{"compound": "clean monoclinic HfO₂(1̄11) slab", "system": "Cl atom (in Cl3Ti; bonded to Ti, and to Hf of the surface) of the adsorbed product of the step TiCl3* → TiCl2* + Cl* (earlier: TiCl4 dissociates at its bond to Cl), coverage 0.76 per nm²", "method": "PBEsol ΔSCF on r2SCAN+rVV10 geometries", "remark": "its lab check passed, but had no case like this; the product may have lower forms", "Cl 2p3/2 core ionization energy (relative to the vacuum level of the surface with no adsorbate, calibrated using one experimental peak) [eV]": 204.57}